formula & symmetry & case & functional & remark & result \\
\hline
AgAl & - & (100) film, about 9 Å thick ({110} on the underlying cubic axes), with In for the outermost Al & LDA & doubtful & density of states within about 0.2 eV of the Fermi energy 0.370 states/eV per atom \\
Hf$_{2}$Zn$_{2}$Ga & Cmmm & - & PBEsol & - & density of states within about 0.2 eV of the Fermi energy 0.455 states/eV per atom \\
(11$\bar{2}$0) Ba$_{2}$Rh$_{2}$Zn surface & R$\bar{3}$m & slab thickness = 4.4 Å & PBEsol & - & density of states within about 0.2 eV of the Fermi energy 0.531 states/eV per atom \\
(010) Zr$_{2}$Ti$_{3}$Ge$_{4}$ surface & P2$_{1}$/c & slab thickness = 13.8 Å & PBEsol & - & density of states within about 0.2 eV of the Fermi energy 0.764 states/eV per atom \\
(10$\bar{1}$0) YNi$_{2}$In surface & P6$_{3}$/mmc & slab thickness = 11.3 Å & LDA & - & density of states within about 0.2 eV of the Fermi energy 0.707 states/eV per atom \\
(001) MgY$_{6}$Ru$_{5}$ surface & Immm & slab thickness = 21.6 Å & r²SCAN+SOC & - & density of states within about 0.2 eV of the Fermi energy 0.709 states/eV per atom \\
(100) CaCo$_{2}$P$_{2}$ surface & P4/nmm & slab thickness = 7.7 Å & HSE06 & - & density of states within about 0.2 eV of the Fermi energy 0.488 states/eV per atom \\
(101) HfTa$_{4}$Si$_{3}$ surface & I4/mcm & slab thickness = 9.0 Å & r²SCAN+SOC & - & density of states within about 0.2 eV of the Fermi energy 0.523 states/eV per atom \\
(10$\bar{1}$1) BaCu$_{4}$P$_{2}$ surface & R$\bar{3}$m & slab thickness = 3.4 Å & PBEsol & - & density of states within about 0.2 eV of the Fermi energy 0.412 states/eV per atom \\
(101) MoCr$_{8}$ surface & I4/mmm & slab thickness = 5.4 Å & HSE06 & - & density of states within about 0.2 eV of the Fermi energy 0.783 states/eV per atom \\
(11$\bar{2}$0) V$_{3}$Ru$_{4}$Zn surface & R$\bar{3}$m & slab thickness = 10.5 Å & HSE06 & - & density of states within about 0.2 eV of the Fermi energy 0.370 states/eV per atom \\
GeBiGaTe4 & C2/m & sheet, 1 layer & rVV10 & - & density of states within about 0.2 eV of the Fermi energy 0.358 states/eV per atom \\
TiTaNbRh & F-43m & (110) surface, 8.9 Å film & r²SCAN & - & density of states within about 0.2 eV of the Fermi energy 1.073 states/eV per atom \\
Ta6RhPt5 & Immm & (001) surface, 5.9 Å film & HISS & - & density of states within about 0.2 eV of the Fermi energy 0.623 states/eV per atom \\
(100) diiron phosphide surface & Pnma & slab thickness = 11.0 Å & r²SCAN & - & density of states within about 0.2 eV of the Fermi energy 0.656 states/eV per atom; DOS spin polarization near E$_{F}$ -46.02 %; max. atomic spin moment m$_{s}$ 2.747 μB \\
HfPd$_{4}$Zn$_{5}$ & P4/mmm & - & LDA & - & density of states within about 0.2 eV of the Fermi energy 0.406 states/eV per atom \\